According to r²SCAN, LaFeGe3(101) surface [#107] (terminated by La over Ge) has a WF of 2.33 eV.